Computed values

Calculations on the point defect Ir_Zn in magnesium zinc selenide (MgZn3Se4) [P-43m] (alloy with an ordered atomic arrangement) with r²SCAN yield a net atomic charge of Ir from Bader analysis, defect charge state +2 of 0.32 e, a net atomic charge of Ir from Bader analysis, defect charge state +1 of 0.30 e, a net atomic charge of Ir from Bader analysis, defect charge state 0 of 0.26 e and a net atomic charge of Ir from Bader analysis, defect charge state -1 of -0.01 e.